Relaxed structures from a DFT study of interstitial H near the interface of SiO2 on 4H-SiC(1-100)

They can include metastable forms and reference structures, such as a clean host or a free molecule. Learned potentials proposed many of the starting structures, and made any amorphous part.

A periodic cell (C160H9O138Si224, charge -1), relaxed in HSE06:
531
Lattice="12.3112 10.0772 0 -12.3112 10.0772 0 -0.1149 0.7693 25.09" pbc="T T T"
C -7.718 7.186 0.134
Si -4.68 5.15 0.163
C -4.541 7.064 0.17
H -9.295 10.034 0.177
H 3.002 9.974 0.209
Si 4.518 15.349 0.169
C -1.763 17.122 0.166
C 1.453 17.258 0.192
Si 4.503 5.261 0.29
C 1.449 7.163 0.307
Si -1.645 15.23 0.271
Si -4.725 15.306 0.262
Si 1.45 15.368 0.284
Si -1.576 5.134 0.383
Si 1.463 5.273 0.352
C -1.579 7.027 0.407
C 7.587 7.024 0.364
C 4.522 7.153 0.365
Si -6.155 7.765 1.032
C 6.07 14.625 1.019
Si -0.143 17.832 1.042
C -3.175 4.522 1.139
Si 9.06 7.706 1.137
Si -9.287 7.756 1.102
Si 6.079 12.716 1.114
Si 3.004 12.855 1.116
C -6.269 14.637 1.121
C -0.064 14.635 1.125
Si -0.042 2.637 1.178
Si -3.149 2.67 1.232
Si 2.999 2.766 1.156
C -0.031 4.521 1.204
C 2.993 4.65 1.248
Si -0.058 7.748 1.24
Si 2.997 7.743 1.24
Si 6.137 7.702 1.177
Si -3.115 7.75 1.207
C -9.292 9.622 1.194
C -6.164 9.646 1.171
C -3.143 9.645 1.204
C -0.107 9.629 1.228
C 3.007 9.616 1.247
C 6.135 9.61 1.218
C 9.165 9.627 1.204
Si -0.057 12.738 1.153
Si -6.242 12.772 1.167
Si -3.155 12.789 1.24
C -3.176 14.625 1.155
C 3.011 14.753 1.166
C -0.112 19.708 1.179
C 1.498 2.065 2.047
Si -10.845 10.25 2.036
Si -7.743 10.269 2.028
Si 4.571 10.26 2.048
C -7.786 12.161 2.028
C 1.496 12.174 2.026
C 4.526 12.166 1.999
C -1.593 2.063 2.082
Si 7.641 10.242 2.107
Si 10.689 10.239 2.099
Si -4.669 10.265 2.103
Si -1.615 10.265 2.118
Si 1.466 10.276 2.065
C 7.609 12.145 2.072
C -4.7 12.157 2.083
C -1.594 12.158 2.083
C -6.176 7.102 2.833
Si -6.214 5.198 2.853
Si -3.15 5.198 2.92
Si 6.085 5.22 2.92
Si -3.151 15.304 2.916
Si -0.071 15.283 2.908
Si 3.02 15.323 2.929
C -3.131 17.192 2.95
C -0.088 17.181 2.851
C 3.028 17.21 2.892
Si -0.048 5.19 2.974
Si 3.014 5.237 3
C -3.121 7.096 2.956
C -0.049 7.092 2.99
C 3.004 7.123 3.009
C 6.08 7.109 2.984
Si -1.593 2.691 3.839
Si 1.488 2.692 3.828
C -4.688 4.583 3.799
C -1.607 4.58 3.828
C 4.558 4.587 3.845
Si -7.729 7.741 3.761
Si -4.667 7.726 3.807
Si 7.639 7.722 3.833
C -10.838 9.622 3.813
C -7.736 9.627 3.805
C 1.472 9.636 3.846
C 4.564 9.638 3.838
Si -7.763 12.778 3.813
Si -4.678 12.785 3.837
Si -1.591 12.786 3.837
Si 1.486 12.789 3.809
Si 4.55 12.78 3.788
Si 7.628 12.771 3.826
C -4.68 14.668 3.821
C -1.601 14.669 3.817
C 1.48 14.68 3.817
C 4.565 14.672 3.787
Si -1.6 17.803 3.81
Si 1.467 17.814 3.769
C 1.481 4.58 3.876
Si -1.589 7.726 3.856
Si 1.479 7.744 3.876
Si 4.563 7.744 3.855
C -4.663 9.614 3.855
C -1.598 9.616 3.872
C 7.648 9.617 3.869
C 10.718 9.614 3.859
Si -0.053 0.174 4.718
C -0.053 2.071 4.718
Si -9.287 10.248 4.69
Si 9.185 10.25 4.736
Si -6.207 10.258 4.707
Si -3.129 10.257 4.741
Si -0.055 10.263 4.735
Si 3.023 10.264 4.714
Si 6.103 10.257 4.718
C -9.291 12.143 4.708
C -6.217 12.15 4.698
C 9.178 12.149 4.72
C -3.128 12.153 4.724
C -0.05 12.16 4.713
C 3.019 12.162 4.696
C 6.088 12.153 4.691
Si -4.67 5.219 5.579
Si -1.593 5.219 5.603
Si 1.485 5.22 5.639
Si 4.57 5.223 5.608
C -7.728 7.117 5.554
C -4.66 7.111 5.587
C -1.584 7.11 5.626
C 4.568 7.119 5.633
C 7.659 7.114 5.617
Si -4.661 15.302 5.594
Si -1.585 15.303 5.588
Si 1.484 15.302 5.594
Si 4.573 15.299 5.566
C -1.574 17.191 5.598
C 1.486 17.195 5.57
C 1.487 7.116 5.651
Si -0.053 2.701 6.485
Si 3.025 2.699 6.473
C -3.126 4.59 6.483
C -0.064 4.591 6.51
C 3.034 4.59 6.513
Si -6.195 7.74 6.461
Si -3.122 7.74 6.493
Si -0.052 7.74 6.523
Si 3.038 7.741 6.517
Si 6.122 7.741 6.491
C -9.281 9.623 6.47
C -6.195 9.627 6.478
C -3.112 9.629 6.511
C -0.047 9.629 6.51
C 3.028 9.632 6.496
C 6.117 9.631 6.494
C 9.203 9.629 6.509
Si -6.2 12.779 6.459
Si -3.113 12.783 6.491
Si -0.049 12.785 6.482
Si 3.025 12.783 6.465
Si 6.106 12.777 6.454
Si 9.192 12.778 6.488
C -6.201 14.666 6.476
C -3.112 14.67 6.485
C -0.054 14.673 6.493
C 3.035 14.674 6.48
C 6.102 14.666 6.457
Si -3.11 17.816 6.49
Si -0.045 17.816 6.485
Si 3.038 17.813 6.454
C -0.043 19.703 6.494
Si -7.737 10.256 7.343
C -7.737 12.151 7.325
C 4.571 12.155 7.326
C 7.648 12.155 7.35
C -1.577 2.085 7.396
C 1.481 2.075 7.358
Si -10.818 10.258 7.366
Si -4.654 10.262 7.367
Si -1.572 10.267 7.401
Si 1.492 10.263 7.383
Si 4.575 10.259 7.36
Si 7.662 10.261 7.371
Si 10.741 10.263 7.392
C -4.659 12.155 7.351
C -1.571 12.165 7.399
C 1.482 12.158 7.359
C -6.175 7.115 8.233
Si -6.191 15.303 8.236
Si 6.112 15.3 8.223
C 3.053 17.193 8.249
Si -3.113 5.227 8.259
Si -0.06 5.225 8.287
Si 3.047 5.222 8.291
C -3.109 7.12 8.27
C -0.047 7.118 8.305
C 3.053 7.117 8.299
C 6.142 7.117 8.261
Si -3.102 15.306 8.259
Si -0.053 15.303 8.272
Si 3.044 15.299 8.268
C -3.098 17.198 8.271
C -0.04 17.195 8.275
Si 1.48 2.698 9.122
C -4.665 4.596 9.09
Si -7.697 7.731 9.126
Si -4.645 7.749 9.143
C -10.812 9.629 9.146
C -7.72 9.615 9.109
C -4.635 9.634 9.138
C 4.592 9.618 9.13
C 7.681 9.635 9.146
Si -7.723 12.783 9.073
Si -4.651 12.787 9.113
Si 1.481 12.776 9.126
Si 4.584 12.782 9.076
Si 7.656 12.785 9.113
C -4.655 14.674 9.094
C 1.483 14.666 9.145
Si 1.51 17.82 9.136
Si -1.566 2.712 9.18
C -1.593 4.604 9.209
C 1.483 4.588 9.151
C 4.607 4.595 9.169
Si -1.587 7.749 9.187
Si 1.507 7.744 9.168
Si 4.621 7.734 9.155
Si 7.677 7.75 9.152
C -1.554 9.639 9.183
C 1.498 9.63 9.164
C 10.758 9.638 9.173
Si -1.56 12.791 9.184
C -1.581 14.683 9.209
C 4.6 14.672 9.159
Si -1.578 17.826 9.177
C -9.263 12.127 9.905
C -6.205 12.149 9.947
C 3.045 12.124 9.913
Si -9.253 10.229 9.992
Si 3.057 10.228 10.015
Si -6.187 10.266 9.978
Si -3.096 10.276 10.036
Si 6.13 10.267 9.991
Si 9.22 10.276 10.04
C -3.118 12.158 10.011
C 6.105 12.151 9.952
C 9.19 12.158 10.012
C -0.018 2.098 10.103
Si -0.016 10.272 10.095
C -0.015 12.177 10.116
Si -0.02 20.349 10.076
Si -4.662 5.238 10.834
Si -4.653 15.316 10.835
Si 1.49 5.237 10.912
C -7.644 7.115 10.915
C -4.63 7.137 10.927
C 1.524 7.128 10.945
C 4.677 7.118 10.941
C 7.692 7.138 10.937
Si 1.482 15.315 10.911
C 1.522 17.206 10.915
Si 4.658 5.225 10.975
Si -1.59 5.259 11.01
C -1.597 7.153 10.992
Si -1.585 15.337 11.012
Si 4.648 15.299 10.969
C -1.589 17.231 10.987
Si -9.268 12.783 11.6
Si 3.036 12.774 11.61
C 3.045 4.595 11.734
C -6.167 9.683 11.743
Si -6.237 12.759 11.695
Si 6.074 12.763 11.701
C 3.033 14.665 11.732
C -3.185 4.568 11.768
Si 3.121 7.702 11.781
Si -6.133 7.81 11.819
Si -0.026 7.761 11.815
Si 6.192 7.812 11.837
C -9.226 9.573 11.771
C 3.086 9.573 11.801
C -3.081 9.7 11.825
C 6.151 9.685 11.758
C 9.237 9.703 11.833
Si -3.095 12.767 11.776
Si 9.215 12.767 11.779
C -6.092 14.631 11.846
C -3.18 14.644 11.767
Si -0.018 17.847 11.795
Si 3.113 17.779 11.752
Si -0.005 2.753 11.915
C -0.035 4.647 11.909
Si -3.133 7.824 11.858
C 0.006 9.626 11.896
Si -0.003 12.832 11.935
C 6.213 14.636 11.853
C -0.042 14.732 11.938
Si -3.122 17.903 11.864
C -0.001 19.711 11.877
C 1.628 2.059 12.649
Si -7.712 10.285 12.629
Si -4.655 10.342 12.644
Si 4.608 10.288 12.646
C -7.788 12.174 12.573
C -4.7 12.207 12.615
C 4.525 12.177 12.576
C 7.611 12.21 12.624
C -1.569 2.094 12.703
Si -10.718 10.23 12.677
Si 1.598 10.211 12.735
Si 7.663 10.343 12.659
C 1.629 12.123 12.681
C -1.574 12.167 12.706
Si -1.531 10.296 12.771
Si 10.784 10.299 12.785
O -3.598 4.949 13.12
O -3.595 15.018 13.122
O 3.296 6.941 13.242
O 3.276 17.01 13.206
O -0.08 7.089 13.311
O -0.05 17.199 13.299
Si 3.013 5.346 13.436
Si 2.993 15.421 13.43
O -5.917 7.519 13.452
O 6.417 7.524 13.467
O -3.332 7.577 13.488
Si -5.134 14.526 13.501
Si 7.177 14.536 13.515
O -3.311 17.653 13.495
Si 0.107 5.494 13.588
Si 0.089 15.609 13.623
H -1.64 2.489 13.725
H -1.652 12.547 13.733
O 2.143 2.534 13.929
O -4.985 12.914 13.857
O 7.326 12.923 13.863
H -7.671 9.833 14.033
O 2.154 12.617 13.95
H 4.657 9.845 14.053
Si -8.527 12.867 14.109
Si 3.797 12.88 14.111
O 1.589 5.257 14.17
O -10.501 9.735 14.206
O -4.693 9.747 14.161
O 7.64 9.744 14.175
O 1.574 15.332 14.185
O 4.029 4.413 14.3
Si -4.639 8.122 14.31
Si 7.697 8.119 14.33
O 1.831 9.687 14.267
O -1.415 9.827 14.334
O 4.029 14.507 14.293
O 10.893 9.848 14.36
O -0.863 5.014 14.774
O -5.621 15.213 14.839
O -5.582 5.145 14.875
O -0.903 15.258 14.851
O -8.064 12.192 15.475
O 4.287 12.21 15.468
Si -10.428 9.029 15.653
Si 1.867 8.995 15.74
O 2.924 17.851 15.732
O 2.871 7.716 15.923
O -4.598 7.879 15.907
O 7.744 7.863 15.925
Si -1.019 9.451 15.858
Si -1.023 19.51 15.882
O 0.323 8.537 15.982
O 0.357 18.659 15.963
Si -0.884 4.724 16.363
O -1.182 13.228 16.439
Si -0.889 14.818 16.409
Si -6.09 15.253 16.379
Si 6.254 15.272 16.416
O -7.094 6.444 16.506
O 5.203 6.43 16.479
O -1.275 3.166 16.554
O -2.285 8.789 16.568
O -2.197 18.666 16.565
O -9.902 10.119 16.738
O -0.636 10.759 16.697
Si -8.203 7.557 16.836
O 2.398 10.089 16.831
O 11.528 10.74 16.791
Si 4.156 7.558 16.93
Si -8.008 12.949 16.904
Si 4.315 12.965 16.899
O -6.699 13.866 16.941
O -2.054 5.631 16.978
O 5.613 13.896 16.965
O 3.096 3.93 17.097
O 0.554 4.957 17.12
O -7.568 9.055 17.096
O 4.771 9.08 17.062
O 3.078 13.993 17.062
O 0.564 15.06 17.122
Si 8.644 8.391 17.207
Si -3.731 8.455 17.185
O -4.744 15.348 17.214
O -2.063 15.528 17.245
O -4.725 5.274 17.292
Si -0.486 2.073 17.449
Si -0.48 12.152 17.418
O 1.087 2.438 17.479
Si -8.606 10.177 17.716
Si 3.753 10.184 17.744
O 1.06 12.559 17.671
Si 1.643 3.931 17.781
O 8.066 9.793 17.832
Si 1.657 14.059 17.803
O -4.447 9.711 17.948
O -8.03 11.681 17.917
O 4.295 11.702 17.908
Si -3.334 5.693 17.96
Si -3.445 15.642 18.079
O 3.348 17.224 18.212
O -3.544 7.271 18.287
O -3.588 17.27 18.342
O 3.658 7.163 18.426
O -1.15 12.197 18.874
O -0.918 2.235 18.982
O -3.035 4.709 19.199
O -9.01 9.623 19.187
Si 8.458 10.616 19.217
O 8.391 12.282 19.245
O 1.891 4.223 19.348
O 3.489 9.661 19.253
O -3.464 14.506 19.265
O 1.951 14.457 19.336
O 9.974 10.018 19.394
Si -4.157 10.187 19.498
Si -8.818 8.047 19.553
O -2.589 9.754 19.617
Si 3.693 8.125 19.74
O -4.289 11.826 19.744
O -7.31 7.817 20.058
O -0.214 18.406 20.077
Si -3.444 3.481 20.188
O -0.373 8.232 20.308
Si -3.667 13.257 20.332
O 5.176 7.992 20.416
O 7.447 10.275 20.406
O -5.152 9.326 20.495
Si -0.896 12.253 20.472
Si -1.347 19.505 20.53
Si -0.825 2.225 20.592
O 2.373 7.741 20.592
O 2.342 17.683 20.569
Si -1.469 9.378 20.725
Si 1.31 14.475 20.816
Si 1.373 4.372 20.872
O 0.306 13.218 20.927
O 0.643 5.82 20.957
O -0.642 10.749 21.013
O -2.264 12.873 21.033
O 0.516 15.893 20.962
Si 0.795 17.494 20.991
O -2.215 2.896 21.07
Si 0.85 7.423 21.061
Si -6.094 8.103 21.072
H 7.623 9.577 21.055
O 11.691 10.774 21.102
O 0.361 3.149 21.158
O -4.355 4.258 21.325
O -5.285 6.716 21.273
O -5.781 16.069 21.458
O -2.314 18.735 21.528
O -4.493 13.885 21.582
Si 6.134 7.536 21.659
O -2.435 8.948 21.94
O 2.495 14.254 21.923
O 2.585 4.211 21.963
Si -4.402 5.668 22.147
O 7.567 8.268 22.095
O -3.242 16.277 22.177
Si -4.589 15.337 22.295
O -2.973 6.446 22.364
O -6.815 8.382 22.489
O 0.608 18.04 22.499
O 0.704 7.884 22.59
Si -3.183 17.868 22.552
O 5.171 7.736 22.9
Si -2.833 7.907 23.078
O -9.376 8.986 23.105
O 2.913 9.034 23.293
Si 2.777 4.514 23.544
Si 2.75 14.588 23.484
Si -7.836 8.934 23.595
Si 1.402 18.888 23.614
O -4.922 5.44 23.682
Si 1.379 8.787 23.728
O -11.55 10.317 23.698
O 0.706 10.28 23.721
O 5.107 10.261 23.703
O -7.356 10.496 23.747
Si 4.413 8.783 23.823
O 4.096 15.493 23.75
O 1.472 5.412 23.938
O 4.111 5.395 23.871
O -4.232 8.242 23.897
O -1.858 10.931 23.92
O 7.672 10.868 23.89
O 10.485 10.924 23.896
O -4.691 10.973 23.89
O -4.912 15.32 23.871
O 1.454 15.494 23.878
O -2.268 18.204 23.882
H -1.701 15.496 23.976
H -1.626 5.497 24.062
O -1.592 8.118 24.1
Si -0.346 1.049 24.568
O 2.835 3.248 24.599
Si -0.375 11.099 24.599
Si 6.196 11.063 24.587
Si -6.164 11.201 24.578
Si 9.068 11.238 24.634
Si -3.273 11.282 24.634
O 2.845 13.34 24.557
O -0.119 2.664 24.778
O -0.131 12.715 24.78
O 5.945 12.682 24.754
O -6.387 12.799 24.778
O -3.25 12.897 24.84
O 9.056 12.866 24.827
